Crystal; Case; Functional; Remark; Result
In_As in the vicinity of the HfO2/InAs(001) (In-terminated) interface; 1.1 Å into the InAs from interface 2, the lower cation-terminated (001) face of InAs against HfO2, at a site bonded to 4 In; HISS; "one site in one model; one charge is only metastable; includes a wider rearrangement of the stack; not converged with the cell's size; the same calculation in HSE06 missed its lab check"; transition level above valence band of InAs (+4/+3) 1.00 eV
near-interface indium dangling bond (backed by two arsenic atoms and one oxygen atom) in a stack of Al2O3 on indium-terminated InAs(001); 0.5 Å inside InAs from interface 2, where its bottom cation-terminated (001) surface meets Al2O3; TASK; "one site in one model; one charge is only metastable; a nearby site is lower; a lower state of another sort isn't counted; the same calculation in HSE06 failed its lab check on Si and SiC"; transition level above valence band of InAs (+1/0) 1.01 eV